Computed values

1. magnesium mercury zinc sulfide (Mg2HgZnS4) in I-42m, no. 121: vdW-DF-cx hole effective mass (harmonic mean over directions) 0.457 mₑ
2. manganese bromide (MnBr2) in P4/nbm, no. 125: PBEsol (remark: doubtful) hole effective mass (harmonic mean over directions) 1.494 mₑ
3. Pb2LiCuS2F2 in P-4m2, no. 115: PBEsol (remark: doubtful) hole effective mass (harmonic mean over directions) 1.201 mₑ
4. C8H12N4 in P-1, no. 2: SCAN+rVV10 (remark: doubtful) hole effective mass (harmonic mean over directions) 8.358 mₑ
5. scandium zinc tin nitride (Sc2ZnSnN4) in Pm, no. 6: HSE06 (remark: doubtful) hole effective mass (harmonic mean over directions) 1.587 mₑ
6. CsGeO6Cl in P312, no. 149, ε_[11-20] = +0.8%, uniaxial: mBEEF (remark: doubtful) hole effective mass (harmonic mean over directions) 6.426 mₑ
7. manganese titanium bromide (MnTiBr6) in R-3, no. 148: PBEsol (remark: doubtful) hole effective mass (harmonic mean over directions) 0.572 mₑ
8. tetragonal CaTiO3 in I4/mcm, +1.5% uniaxial strain along [110], other dimensions held: SOGGA11 (remark: doubtful) hole effective mass (harmonic mean over directions) 1.958 mₑ
9. C24H28N2O4 in C2/c, no. 15: vdW-DF-cx (remark: doubtful) hole effective mass (harmonic mean over directions) 4.087 mₑ
10. CdZn3Se2Te2 in Pmm2, no. 25: TASK hole effective mass (harmonic mean over directions) 0.337 mₑ
11. SnS2O8 in C2/m, no. 12, 1 GPa: r2SCAN+rVV10 (remark: doubtful) hole effective mass (harmonic mean over directions) 4.727 mₑ
12. In3Ga5Se5S3 in P3m1, no. 156, 1 GPa: r2SCAN+D3(BJ) hole effective mass (harmonic mean over directions) 0.338 mₑ